Computed values

Crystal & Space group & Functional & Result \\
\hline
calcium metagermanate (CaGeO$_{3}$) & Imma, No. 74 & r²SCAN & hole mass in the heaviest direction 46.125 mₑ; holes' distance to the next band at their edge 1.12 eV \\
Pb2CdO2Cl2 & C2/m & rev-vdW-DF2 & density 6.83 g/cm³ \\